DFT results

bare Mo(110) slab, reaction MoO2(acac)2 → MoO(acac)2* + O* (MoO2(acac)2 = bis(acetylacetonato)dioxomolybdenum) at a full inhibitor layer of butanethiol (bound by BuSH → C4H9S* + ½ H2; 5.9 per nm²), less one molecule per cell,, lateral cell area 1.54 nm², under 10 Pa of gas | transition-state theory on r²SCAN+rVV10 (remark: not checked against measurements; from a constrained structure, not a true saddle; the inhibitors move aside, over an unknown barrier; the top may be a constrained point on the way into the layer; with estimated vibrations) | log10 of the net rate per site in s⁻¹, ignoring competing reactions (150 °C) -22.7 | log10 of the net rate per site in s⁻¹, ignoring competing reactions (250 °C) -18.9 | log10 of the net rate per site in s⁻¹, ignoring competing reactions (350 °C) -16.3
Cu₂O(100) slab with 5.6 bridge-bonded OH per nm² (native Cu oxide model), reaction O-H* + MoCl5 → O-MoCl4* + HCl at a full inhibitor layer of aniline (bound by aniline + OH* → C6H6N* + H2O; 4.2 per nm²), lateral cell area 1.43 nm², under 10 Pa of gas | transition-state theory on HSE06-D3(BJ)//r²SCAN+rVV10 (remark: not checked against measurements; its electronic state is in doubt; the adsorbed precursor is ionized, so this holds only at about one per cell; with estimated vibrations) | log10 of the net rate per site in s⁻¹, ignoring competing reactions (250 °C) -14.5 | log10 of the net rate per site in s⁻¹, ignoring competing reactions (400 °C) -11.3 | log10 of the net rate per site in s⁻¹, ignoring competing reactions (550 °C) -9.2
methylated amorphous SiO2 (a model of SiOCH), with 2.8 Si-CH3 and 1.4 OH per nm², reaction O-[C3H9Si]* + Ta(NtBu)(NMe2)3 → O-Ta(NtBu)(NMe2)2* + [C3H9Si]NMe2 (Ta(NtBu)(NMe2)3 = (tert-butylimido)tris(dimethylamido)tantalum) at a full inhibitor layer of (dimethylamino)trimethylsilane (bound by SiMe3(NMe2) + H* → SiC3H9* + C2H7N; 0.7 per nm²), 1.45 nm² cell, gas at 10 Pa | transition-state theory on r²SCAN+rVV10 (remark: not checked against measurements; from a constrained structure, not a true saddle; one patch of a glass that a learned potential made; the slab may have a lower form; with estimated vibrations) | log10 of the net rate per site in s⁻¹, ignoring competing reactions (150 °C) -13.6 | log10 of the net rate per site in s⁻¹, ignoring competing reactions (250 °C) -11.7 | log10 of the net rate per site in s⁻¹, ignoring competing reactions (350 °C) -10.3
model native oxide of W: a-WO₃, 4.1 OH nm⁻², reaction BuPO3H2 → O2P(OH)Bu* + H* (by O-H scission; BuPO3H2 = butylphosphonic acid), lateral cell area 1.46 nm², under 10 Pa of gas | transition-state theory on optB88-vdW//r²SCAN+rVV10 (remark: r2SCAN+rVV10 missed its lab check on sticking probabilities; a lower path may exist; one patch of a glass that a learned potential made; the product can fall back, so it assumes a further step that takes 1 s; the product is barely a minimum; with estimated vibrations) | log10 of the net rate per site in s⁻¹, ignoring competing reactions (150 °C) -6.8 | log10 of the net rate per site in s⁻¹, ignoring competing reactions (250 °C) -5.7 | log10 of the net rate per site in s⁻¹, ignoring competing reactions (350 °C) -6.5 | log10 of the net rate per site in s⁻¹, ignoring competing reactions (450 °C) -7.9
bare W(110) slab, reaction Mo(CO)6 → Mo(CO)5* + CO* at a full inhibitor layer of acetic acid (bound by AcOH → C2H3O2* + ½ H2; 7.4 per nm²), lateral cell area 1.48 nm², under 10 Pa of gas | transition-state theory on r²SCAN+rVV10 (remark: not checked against measurements; a structure isn't fully relaxed; from a constrained structure, not a true saddle; the final products' energy is unknown; the inhibitors move aside, over an unknown barrier; with estimated vibrations) | log10 of the net rate per site in s⁻¹, ignoring competing reactions (150 °C) -68.1 | log10 of the net rate per site in s⁻¹, ignoring competing reactions (250 °C) -55.6 | log10 of the net rate per site in s⁻¹, ignoring competing reactions (350 °C) -47.1
a-Si₃N₄ with 4.3 NH₂/nm² and 4.3 NH/nm², reaction Mo(CO)6 → MoC6O6(NH2)* (in which the surface's Si-N bond parts, with what it took from the surface in brackets) at a full inhibitor layer of benzenethiol (bound by PhSH + NH2* → C6H5S* + NH3; 3.4 per nm²), lateral cell area 1.16 nm², under 10 Pa of gas | transition-state theory on rev-vdW-DF2//r²SCAN+rVV10 (remark: not checked against measurements; its edge-sharing tetrahedra may be unusually reactive; one patch of a glass that a learned potential made; the slab has a lower form; with estimated vibrations) | log10 of the net rate per site in s⁻¹, ignoring competing reactions (150 °C) -32.2 | log10 of the net rate per site in s⁻¹, ignoring competing reactions (250 °C) -26.1 | log10 of the net rate per site in s⁻¹, ignoring competing reactions (350 °C) -22.1
bare Ru(0001), reaction [C2H3O2]* + Ru(EtCp)2 → EtCp* + [C2H3O2]Ru(EtCp)* (Ru(EtCp)2 = bis(ethylcyclopentadienyl)ruthenium) at a full inhibitor layer of acetic acid (bound by AcOH → C2H3O2* + ½ H2; 7.6 per nm²), less one molecule per cell,, 1.57 nm² cell, gas at 10 Pa | transition-state theory on r²SCAN+rVV10 (remark: not checked against measurements; from a constrained structure, not a true saddle; the final products' energy is unknown; with estimated vibrations) | log10 of the net rate per site in s⁻¹, ignoring competing reactions (150 °C) -46.3 | log10 of the net rate per site in s⁻¹, ignoring competing reactions (250 °C) -37.8 | log10 of the net rate per site in s⁻¹, ignoring competing reactions (350 °C) -32.0
bare Cu(111) slab, reaction Ru(EtCp)2 → C14H17Ru* + H* (by C-H scission; Ru(EtCp)2 = bis(ethylcyclopentadienyl)ruthenium) at a full inhibitor layer of 2,2,6,6-tetramethyl-3,5-heptanedione (enol) (bound by Hthd → C11H19O2* + ½ H2; 1.3 per nm²), lateral cell area 1.48 nm², under 10 Pa of gas | transition-state theory on r²SCAN+rVV10 (remark: not checked against measurements; assumes that the H is carried off; the inhibitors move aside, over an unknown barrier; with estimated vibrations) | log10 of the net rate per site in s⁻¹, ignoring competing reactions (150 °C) -7.3 | log10 of the net rate per site in s⁻¹, ignoring competing reactions (250 °C) -6.0 | log10 of the net rate per site in s⁻¹, ignoring competing reactions (350 °C) -5.1
amorphous TiO₂ film surface with an areal OH density of 4.1/nm², reaction O-H* + HfCl4 → O-HfCl3* + HCl at a full inhibitor layer of 3-hexyne (bound by hexyne + H* → C6H11*; 2.7 per nm²), lateral cell area 1.46 nm², under 10 Pa of gas | transition-state theory on optB88-vdW//r²SCAN+rVV10 (remark: not checked against measurements; a higher saddle may lie on the way; an unconfirmed saddle; one patch of a glass that a learned potential made; the rate leaves out the wait in a deeper state, so may be far too fast; the separated products may be too high; with estimated vibrations) | log10 of the net rate per site in s⁻¹, ignoring competing reactions (150 °C) 1.0 | log10 of the net rate per site in s⁻¹, ignoring competing reactions (250 °C) 3.7 | log10 of the net rate per site in s⁻¹, ignoring competing reactions (350 °C) 4.1
amorphous HfO₂ film surface with an areal OH density of 6.7/nm², reaction C4H4N* + H2O → pyrrole + OH* at a full inhibitor layer of pyrrole (bound by pyrrole + OH* → C4H4N* + H2O; 3.3 per nm²), lateral cell area 1.19 nm², under 10 Pa of gas | transition-state theory on HSE06-D3(BJ)//r²SCAN+rVV10 (remark: r2SCAN+rVV10 missed its lab check on layers' densities and losses; a higher saddle may lie on the way; one patch of a glass that a learned potential made; the loss may only thin the layer) | log10 of the net rate per site in s⁻¹, ignoring competing reactions (150 °C) 4.5 | log10 of the net rate per site in s⁻¹, ignoring competing reactions (250 °C) 4.0 | log10 of the net rate per site in s⁻¹, ignoring competing reactions (350 °C) 3.5 | log10 of the net rate per site in s⁻¹, ignoring competing reactions (450 °C) 3.1
amorphous Al₂O₃ with an OH density of 7.2 per nm², holding the product of O-H* + WCl₅ → O-WCl₄* + HCl, reaction WCl4* + H2 → WHCl3* + HCl, lateral cell area 1.11 nm², under 10 Pa of gas | transition-state theory on optB88-vdW//r²SCAN+rVV10 (remark: not checked against measurements; one patch of a glass that a learned potential made; the precursor's own reaction is doubtful; the slab has a lower form) | log10 of the net rate per site in s⁻¹, ignoring competing reactions (150 °C) -10.0 | log10 of the net rate per site in s⁻¹, ignoring competing reactions (250 °C) -7.6 | log10 of the net rate per site in s⁻¹, ignoring competing reactions (350 °C) -6.0 | log10 of the net rate per site in s⁻¹, ignoring competing reactions (450 °C) -4.8
hydroxylated m-ZrO₂(1̄11) with 4.5 bridging OH/nm², reaction O-H* + Ru(PhEt)(Et-chd) → O-Ru(Et-chd)(PhEt·H)* (Ru(PhEt)(Et-chd) = (1-ethyl-1,4-cyclohexadiene)(ethylbenzene)ruthenium), lateral cell area 1.33 nm², under 10 Pa of gas | transition-state theory on r²SCAN+rVV10 (remark: this method missed its lab check on sticking probabilities; a higher saddle may lie on the way; a lower path may exist; the product can fall back, so it assumes a further step that takes 1 s; with estimated vibrations) | log10 of the net rate per site in s⁻¹, ignoring competing reactions (150 °C) -17.0 | log10 of the net rate per site in s⁻¹, ignoring competing reactions (250 °C) -16.7 | log10 of the net rate per site in s⁻¹, ignoring competing reactions (350 °C) -16.5 | log10 of the net rate per site in s⁻¹, ignoring competing reactions (450 °C) -16.3
bare TiN(100) surface, reaction [C4H12NSi]* + Zr(NMe2)4 → NMe2* + [C4H12NSi]Zr(NMe2)3* (Zr(NMe2)4 = tetrakis(dimethylamido)zirconium) at a full inhibitor layer of bis(dimethylamino)dimethylsilane (bound by SiMe2(NMe2)2 → SiC4H12N* + C2H6N*; 1.1 per nm²), lateral cell area 1.78 nm², under 10 Pa of gas | transition-state theory on rev-vdW-DF2//r²SCAN+rVV10 (remark: not checked against measurements; a higher saddle may lie on the way; from a constrained structure, not a true saddle; other bonds change too; the product can fall back, so it assumes a further step that takes 1 s; with estimated vibrations) | log10 of the net rate per site in s⁻¹, ignoring competing reactions (150 °C) -34.6 | log10 of the net rate per site in s⁻¹, ignoring competing reactions (250 °C) -29.7 | log10 of the net rate per site in s⁻¹, ignoring competing reactions (350 °C) -27.8